First-principles data

Within r2SCAN-D4//ωB97X-D3(BJ), gaseous FeS⁺ (sextet, cation of: iron monosulfide) (remark: the quartet is spin-contaminated, so the true gap may differ much; a ground state's spin is unsure) is found to have a ΔE_el(sextet → quartet) of 0.44 eV.